Calculated properties

PBEsol gives the (11-20) surface of WC-type NbN [P-6m2] (4.4 Å film) a work function of 3.86 eV. In experiments on NbN (phase not stated), the work function is 3.92 eV.
PBEsol gives a (1 0 0) slab of CSi2 [Imma] (film thickness 7.7 Å) a mean distance to the nearest neighbour of 1.787 Å, a distance between the film's outermost nuclei of 6.476 Å and a shortest distance between two atoms of 1.503 Å.